compound	system	theory	remark	IIR per cell (E ⊥ surface) [km/mol]
amorphous SiO2 with 4.1 OH per nm²	band of the Si-O stretch of OH bonded to Si (mixed with the motion of the slab's own bonds; 2 modes per cell) at the reacting site after the step O-H* + Si(nPr)(OMe)3 → O-Si(nPr)(OMe)2* + MeOH, 1.5 nm² cell	GGA-PBEsol	not checked against measurements; one small patch, and a learned potential made the glass; the product may have lower forms; less sure, as it couples to atoms that were held	91
β-Si3N4(0001) covered with NH2 (6.0 nm⁻²) and NH (6.0 nm⁻²)	band of the symmetric N-H stretch of hydrogen-bonded NH2 bonded to N (one mode per cell) at the reacting site after the step N-MoF5* + N2H4 → N-MoF4(NHNH2)* + HF (earlier: MoF6 binds at N-H and loses F as HF; one surface proton had also moved), 1.5 nm² per periodic cell	rev-vdW-DF2	not checked against measurements; the product may have lower forms	8.5